Calculated properties

- RbCu2VTe4 (space group Ama2), temperature: 300, bands: hse06, carriers: electrons, doping: 19: r2SCAN's bands fitted to HSE06's (with spin-orbit coupling) band gap of the bands used, in HSE06 with spin-orbit coupling 1.15 eV
- Au4WO5 (space group I4), temperature: 600, bands: hse06, carriers: holes, doping: 19: r2SCAN's bands fitted to HSE06's (with spin-orbit coupling) band gap of the bands used, in HSE06 with spin-orbit coupling 1.28 eV
- Pb3Te2Se (space group P-3m1), temperature: 900, bands: hse06, carriers: electrons, doping: 19: r2SCAN's bands fitted to HSE06's (with spin-orbit coupling) band gap of the bands used, in HSE06 with spin-orbit coupling 0.18 eV
- B1 lanthanum phosphide, temperature: 900, bands: hse06, carriers: electrons, doping: 19: r2SCAN's bands fitted to HSE06's (with spin-orbit coupling) band gap of the bands used, in HSE06 with spin-orbit coupling 0.11 eV
- Hg2GeTe4 (space group I-4), temperature: 600, bands: hse06, carriers: holes, doping: 19: r2SCAN's bands fitted to HSE06's (with spin-orbit coupling) band gap of the bands used, in HSE06 with spin-orbit coupling 0.53 eV
- BaCaCd2Sn2P4 (space group R3m), temperature: 600, bands: hse06, carriers: holes, doping: 19: r2SCAN's bands fitted to HSE06's (with spin-orbit coupling) band gap of the bands used, in HSE06 with spin-orbit coupling 0.39 eV
- Li2CuSb (space group F-43m), temperature: 600, bands: hse06, carriers: holes, doping: 19: r2SCAN's bands fitted to HSE06's (with spin-orbit coupling) band gap of the bands used, in HSE06 with spin-orbit coupling 0.75 eV
- LiHf2Co2CuSn2 (space group R3m), temperature: 300, bands: hse06, carriers: holes, doping: 19: r2SCAN's bands fitted to HSE06's (with spin-orbit coupling) band gap of the bands used, in HSE06 with spin-orbit coupling 0.75 eV
- Th3Sb4 (space group I-43d), temperature: 600, bands: hse06, carriers: holes, doping: 19: r2SCAN's bands fitted to HSE06's (with spin-orbit coupling) band gap of the bands used, in HSE06 with spin-orbit coupling 0.06 eV
- LaAgSe2 (space group P-421m): r2SCAN's bands fitted to HSE06's (with spin-orbit coupling) band gap of the bands used, in HSE06 with spin-orbit coupling 1.90 eV
- BiGaGe2Te6 (space group R3), temperature: 600, bands: hse06, carriers: holes, doping: 19: r2SCAN's bands fitted to HSE06's (with spin-orbit coupling) band gap of the bands used, in HSE06 with spin-orbit coupling 0.74 eV
- silicon telluride (Si2Te3) (space group P1), temperature: 900, bands: hse06, carriers: electrons, doping: 19: r2SCAN's bands fitted to HSE06's (with spin-orbit coupling) band gap of the bands used, in HSE06 with spin-orbit coupling 2.42 eV
- BaNb2Te4 (space group Pbcm), temperature: 600, bands: hse06, carriers: holes, doping: 19: r2SCAN's bands fitted to HSE06's (with spin-orbit coupling) band gap of the bands used, in HSE06 with spin-orbit coupling 0.83 eV
- TiFeIrAl (space group F-43m), temperature: 300, bands: hse06, carriers: electrons, doping: 19: r2SCAN's bands fitted to HSE06's (with spin-orbit coupling) band gap of the bands used, in HSE06 with spin-orbit coupling 1.55 eV
- ZnSb2 (space group Pna2_1), temperature: 600, bands: hse06, carriers: electrons, doping: 19: r2SCAN's bands fitted to HSE06's (with spin-orbit coupling) band gap of the bands used, in HSE06 with spin-orbit coupling 1.15 eV
- NaBaHgBi (space group F-43m), temperature: 300, bands: hse06, carriers: holes, doping: 19: r2SCAN's bands fitted to HSE06's (with spin-orbit coupling) band gap of the bands used, in HSE06 with spin-orbit coupling 0.58 eV
- KBaYWO6 (space group F-43m), temperature: 900, bands: hse06, carriers: electrons, doping: 19: r2SCAN's bands fitted to HSE06's (with spin-orbit coupling) band gap of the bands used, in HSE06 with spin-orbit coupling 3.93 eV
- wurtzite cadmium telluride (space group P6_3mc), temperature: 900, bands: hse06, carriers: electrons, doping: 19: r2SCAN's bands fitted to HSE06's (with spin-orbit coupling) band gap of the bands used, in HSE06 with spin-orbit coupling 1.26 eV
- Ag2ZnGeTe4 (space group I-4), temperature: 300, bands: hse06, carriers: electrons, doping: 19: r2SCAN's bands fitted to HSE06's (with spin-orbit coupling) band gap of the bands used, in HSE06 with spin-orbit coupling 0.68 eV
- zinc monoarsenide (ZnAs) (space group P2_1/c), temperature: 300, bands: hse06, carriers: electrons, doping: 19: r2SCAN's bands fitted to HSE06's (with spin-orbit coupling) band gap of the bands used, in HSE06 with spin-orbit coupling 0.86 eV
- tetragonal copper(I) sulfide, temperature: 600, bands: hse06, carriers: holes, doping: 19: r2SCAN's bands fitted to HSE06's (with spin-orbit coupling) band gap of the bands used, in HSE06 with spin-orbit coupling 1.46 eV
- LiMoO2 (space group P-1): r2SCAN's bands fitted to HSE06's (with spin-orbit coupling) band gap of the bands used, in HSE06 with spin-orbit coupling 1.80 eV
- AuInGeTe4 (space group I-4), temperature: 900, bands: hse06, carriers: electrons, doping: 19: r2SCAN's bands fitted to HSE06's (with spin-orbit coupling) band gap of the bands used, in HSE06 with spin-orbit coupling 0.77 eV
- Hg3Zn4Se7 (space group P6_3), temperature: 900, bands: hse06, carriers: electrons, doping: 19: r2SCAN's bands fitted to HSE06's (with spin-orbit coupling) band gap of the bands used, in HSE06 with spin-orbit coupling 1.06 eV
- In2SnSe4 (space group P-3m1), temperature: 600, bands: hse06, carriers: holes, doping: 19: r2SCAN's bands fitted to HSE06's (with spin-orbit coupling) band gap of the bands used, in HSE06 with spin-orbit coupling 0.38 eV
- Ag2ZnO2 (space group P4_12_12), temperature: 900, bands: hse06, carriers: electrons, doping: 19: r2SCAN's bands fitted to HSE06's (with spin-orbit coupling) band gap of the bands used, in HSE06 with spin-orbit coupling 1.29 eV
- Be2Sn2AsP3 (space group C2): r2SCAN's bands fitted to HSE06's (with spin-orbit coupling) band gap of the bands used, in HSE06 with spin-orbit coupling 1.45 eV
- SrZrN2 (space group R-3m), temperature: 300, bands: hse06, carriers: electrons, doping: 19: r2SCAN's bands fitted to HSE06's (with spin-orbit coupling) band gap of the bands used, in HSE06 with spin-orbit coupling 1.13 eV
- Ba3SnS (space group Pnma), temperature: 600, bands: hse06, carriers: holes, doping: 19: r2SCAN's bands fitted to HSE06's (with spin-orbit coupling) band gap of the bands used, in HSE06 with spin-orbit coupling 1.04 eV
- InGa5N6 (space group Pmc21), temperature: 300, bands: hse06, carriers: holes, doping: 19: r2SCAN's bands fitted to HSE06's (with spin-orbit coupling) band gap of the bands used, in HSE06 with spin-orbit coupling 2.61 eV
- Pt3SnO8 (space group P2_1/c), temperature: 900, bands: hse06, carriers: electrons, doping: 19: r2SCAN's bands fitted to HSE06's (with spin-orbit coupling) band gap of the bands used, in HSE06 with spin-orbit coupling 2.14 eV
- ordered PbSe0.5S0.5 (space group R-3m), temperature: 900, bands: hse06, carriers: electrons, doping: 19: r2SCAN's bands fitted to HSE06's (with spin-orbit coupling) band gap of the bands used, in HSE06 with spin-orbit coupling 0.24 eV